First-principles data

crystal  space group  theory  result
TcSr$_{2}$H$_{6}$  Fm$\bar{3}$m  r2SCAN meta-GGA  magnetic moment at the Tc site 0.46 Bohr magnetons
Ag3RhCl2F6  C2/m  r2SCAN meta-GGA  magnetic moment at the Rh site 0.46 Bohr magnetons; magnetic moment at the Cl site 0.10 Bohr magnetons
CrP4O12  C2/c  r²SCAN+U  magnetic moment at the Cr site 2.05 Bohr magnetons
Rh$_{2}$YbSi$_{2}$  I4/mmm  r2SCAN meta-GGA  magnetic moment at the Yb site 0.25 Bohr magnetons